Computed values

| Formula | Space group | Method | Mean Al-site bond distance (CN = 7) [Å] |
|---|---|---|---|
| Al2Si2O7 | P2_1/m | DFT (r2SCAN) | 2.141 |